Computed values

Crystal & Space group & Functional & Remark & Result & experiment \\
\hline
BaPt₂Ni & R3̄m & MACE-MPA-0 (machine-learned potential) & - & shear modulus (Hill average) 31.96 GPa; Young's modulus (Hill average) 83.89 GPa; elastic constant C11 185.8 GPa; elastic constant C12 72.72 GPa; elastic constant C13 13.92 GPa; elastic constant C33 127.7 GPa & - \\
CdHgZn₂Se₄ & P4̄2m & Stillinger-Weber (force field) & - & shear modulus (Hill average) 25.66 GPa; Young's modulus (Hill average) 67.20 GPa; elastic constant C11 88.65 GPa; elastic constant C12 49.56 GPa; elastic constant C13 42.61 GPa; elastic constant C33 83.19 GPa & - \\
MoNiCu₂ & P4mm & PET-OMat-S (machine-learned potential) & - & shear modulus (Hill average) 70.98 GPa; Young's modulus (Hill average) 187.8 GPa; elastic constant C11 311.3 GPa; elastic constant C12 88.90 GPa; elastic constant C13 144.8 GPa; elastic constant C33 216.0 GPa & - \\
La2Sr2S3OCl2 & Pm & MACE-MPA-0 (machine-learned potential) & - & shear modulus (Hill average) 6.98 GPa; Young's modulus (Hill average) 18.12 GPa; Poisson's ratio (Hill average) 0.298; longitudinal speed of sound in a polycrystal 2.933 km/s; transverse speed of sound in a polycrystal 1.572 km/s; elastic Debye temperature 156.3 K & - \\
Cu₂TlGaSe₄ & I4̄ & r²SCAN & - & shear modulus (Hill average) 24.59 GPa; Young's modulus (Hill average) 65.08 GPa; highest zone-centre vibration of the computed cell 228.0 cm⁻¹; energy of mixing from CuGaSe2 and CuTlSe2 in the I-42d structure 8.961 meV/atom; Poisson's ratio (Hill average) 0.324; longitudinal speed of sound in a polycrystal 3.876 km/s & - \\
CuAu₄Sn & C2/m & PET-OMAD-S (machine-learned potential) & - & shear modulus (Hill average) 21.15 GPa; Young's modulus (Hill average) 60.07 GPa; Poisson's ratio (Hill average) 0.420; longitudinal speed of sound in a polycrystal 3.124 km/s; transverse speed of sound in a polycrystal 1.160 km/s; elastic Debye temperature 152.2 K & - \\
In₂S₂Se & Cc & PET-OMat-S (machine-learned potential) & - & shear modulus (Hill average) 11.88 GPa; Young's modulus (Hill average) 29.14 GPa; Poisson's ratio (Hill average) 0.226; longitudinal speed of sound in a polycrystal 2.820 km/s; transverse speed of sound in a polycrystal 1.678 km/s; elastic Debye temperature 179.4 K & - \\
LiCaP & P6̄m2 & GGA-PBEsol & - & shear modulus (Hill average) 32.55 GPa; Young's modulus (Hill average) 80.33 GPa; elastic constant C11 118.1 GPa; elastic constant C12 36.16 GPa; elastic constant C13 8.69 GPa & - \\
CuGaSn & Fmmm & PET-OMat-S (machine-learned potential) & - & shear modulus (Hill average) 22.27 GPa; Young's modulus (Hill average) 60.57 GPa; Poisson's ratio (Hill average) 0.360; longitudinal speed of sound in a polycrystal 3.669 km/s; transverse speed of sound in a polycrystal 1.717 km/s; elastic Debye temperature 217.8 K & - \\
AlPS2Se2 & C2 & PET-OMAD-S+D3(BJ) (machine-learned potential) & doubtful: it relaxed to a cell whose proportions differ from the given one's by over 8% & shear modulus (Hill average) 14.95 GPa; Young's modulus (Hill average) 37.63 GPa; Poisson's ratio (Hill average) 0.259; longitudinal speed of sound in a polycrystal 3.605 km/s; transverse speed of sound in a polycrystal 2.056 km/s; elastic Debye temperature 243.1 K & - \\
Mg₂GeO₄ & Cmc2₁ & rigid-ion Morse (force field) & - & shear modulus (Hill average) 55.70 GPa; Young's modulus (Hill average) 151.0 GPa; Poisson's ratio (Hill average) 0.356; longitudinal speed of sound in a polycrystal 7.380 km/s; transverse speed of sound in a polycrystal 3.494 km/s; elastic Debye temperature 550.1 K & Mg2GeO4 (olivine structure, Pnma): longitudinal speed of sound 7.31 km/s (polycrystal, bulk density 4.038 g/cm3), transverse speed of sound 4.16 km/s (polycrystal, bulk density 4.038 g/cm3); Mg2GeO4 (spinel, Fd-3m): shear modulus 110 GPa (single crystal, 298 K) \\
Ag₂HgSnS₃Se & Cm & PET-MAD-S 1.6 (machine-learned potential) & - & shear modulus (Hill average) 12.11 GPa; Young's modulus (Hill average) 33.42 GPa; Poisson's ratio (Hill average) 0.380; longitudinal speed of sound in a polycrystal 3.288 km/s; transverse speed of sound in a polycrystal 1.446 km/s; elastic Debye temperature 165.2 K & - \\